Simulation summary

SrCaYRuO6 [Pc, No. 7], (10-1) slab / r²SCAN / E_surf: 1.34 J m-2